Calculated properties

Fe₂Pt₃Ni₃ (#25)
functional: GGA-PBEsol
density of states within about 0.4 eV of the Fermi level: 0.920 states/eV per atom
spin polarisation near the Fermi level: -47.61 %
largest spin moment on one atom: 3.026 μB